At the DFT (r2SCAN) level, hexagonal CaMgN$_{2}$ in No. 194 shows a ΔH$_{f}$ of -0.62 eV/atom.

At the DFT (r2SCAN) level, rhombohedral Cs$_{3}$NaCoH$_{6}$ in No. 166 shows a ΔH$_{f}$ of -0.21 eV/atom.

According to DFT (r2SCAN), tetragonal RhV$_{2}$O$_{6}$ in No. 136 has a ΔH$_{f}$ of -2.10 eV/atom.

At the DFT (r2SCAN) level, trigonal CsBiO$_{3}$ in No. 163 shows a ΔH$_{f}$ of -1.24 eV/atom.

At the DFT (r2SCAN) level, NaAuTaTe3 in P21/m shows a ΔH$_{f}$ of -0.42 eV/atom.

According to DFT (r2SCAN), Ac2CoNpO6 in P21/c has a ΔH$_{f}$ of -3.08 eV/atom.

At the DFT (r2SCAN) level, monoclinic Eu$_{3}$BN$_{2}$Cl$_{3}$ in No. 5 shows a ΔH$_{f}$ of -1.97 eV/atom.

According to DFT-PBE, hexagonal LaSc$_{3}$O$_{6}$ in No. 176 has a ΔH$_{f}$ of -3.45 eV/atom.

According to DFT (r2SCAN), rhombohedral TiVH$_{4}$ in No. 166 has a ΔH$_{f}$ of -0.39 eV/atom.

According to r2SCAN+U, monoclinic Li$_{4}$Fe$_{3}$CrO$_{8}$ in No. 12 has a ΔH$_{f}$ of -2.05 eV/atom.

According to DFT-PBE, hexagonal LuIr$_{3}$B$_{2}$ in No. 191 has a ΔH$_{f}$ of -0.65 eV/atom.

According to r2SCAN+rVV10, rhombohedral CoSn(BO$_{3}$)$_{2}$ in No. 148 has a ΔH$_{f}$ of -2.15 eV/atom.